Formula	Case	Functional	Remark	Ga 2p3/2 chemical shift referenced to the substrate's own Ga 2p3/2 line [eV]
a-InGaZnO4 (6.9 OH/nm²)	surface Ga atom (bonded to 5 O; 4.3 Å below the adsorbate-free surface's top heavy atom) beside intact adsorbed SiF4, coverage = 0.86/nm2	HSE06 ΔSCF on r²SCAN+rVV10 geometries	its lab check passed, but had no case like this; one small patch, and a learned potential made the glass; the surface is metastable, as it has a lower form; a bond of the surface opens	0.25